DFT results

At the r2SCAN level, Cl substituting for Al at the coincidence interface of Al-terminated θ-CuAl2(001) with N-terminated WC-type TaN(0001) (one solute atom per 1.08 nm², matched at 3:15 surface cells, rotated by 15°, TaN strained by 0.1% and -3.7%) (remark: not checked against measurements; an idealized interface, with no sites tried inside the TaN; may depend strongly on the coverage; a lower, rearranged form isn't counted; the conductor would break within itself first; the fracture surfaces are metastable) shows an E$_{seg}$,FS (substitutional site in bulk CuAl$_{2}$, solute on the CuAl$_{2}$ fracture surface, negative if favourable) of -3.73 eV. At the r2SCAN level, Co substituting for Al at the coincidence interface of Al-terminated θ-CuAl2(001) with Ti(0001) (A = 1.08 nm² per solute, coincidence lattice of 3:15 surface meshes, azimuthal rotation 15°, Ti strained by 0.1% and -3.6%) (remark: not checked against measurements; an idealized interface, with no sites tried inside the Ti; the partner has distorted; may depend strongly on the coverage; the host has moments that may be an artifact; the interface was relaxed in a higher electronic state; the conductor would break within itself first; the fracture surfaces are metastable) shows an E$_{seg}$,FS (substitutional site in bulk CuAl$_{2}$, solute on the CuAl$_{2}$ fracture surface, negative if favourable) of -0.34 eV.